DFT results

crystal & symmetry & method & ρ_calc [g/cm³] & cohesion energy [eV/atom] \\
\hline
KNaTeS2 & Pmn2_1, #31 & DFT (r2SCAN) & 3.05 & 2.88 \\